According to DFT-r2SCAN, a (100) slab of tetragonal Ca4PbTe5 [I4/mmm] (6.7 Å thick) has an electron affinity χ of 4.1 eV.
According to DFT-r2SCAN, rhombohedral As3Ba2Cu3Sr [R32] has an enthalpy of formation of -0.9 eV per atom.
At the r2SCAN+D3(BJ) level, triclinic AsS4Sc [P-1] shows an enthalpy of formation of -1.0 eV per atom.
According to DFT-PBEsol, a neutral Al-on-Mn antisite (next to 4 Fe and 4 Mn) in Mn2FeAl [F-43m] (32-atom cell) (remark: doubtful: a reported test of magnetic order or of stability may not show what is said of it) has a net spin magnetization integrated over the cell of 4.236 Bohr magnetons and a largest on-site spin moment of 2.312 Bohr magnetons.
At the DFT-r2SCAN level, MnFe7 [Cmmm] (remark: doubtful) shows an average volume per atom of 12 Å^3/atom.
According to DFT-r2SCAN, monoclinic CN2Zn [C2] has a lattice constant a of 10.32 Å, a unit-cell edge length b of 8.775 Å and a length of lattice vector c of 5.427 Å.
According to DFT-PBEsol, a (100) slab of tetragonal CdGeK2Se4 [I-4] (11.3 Å thick) has a VBM depth below vacuum of 5.3 eV.
At the DFT (LDA) level, a (010) slab of orthorhombic BeHgS2 [Pmn21] (15.3 Å thick) (remark: doubtful: it includes the strain energy of another functional's geometry) shows a surface energy of 0.5 J m⁻².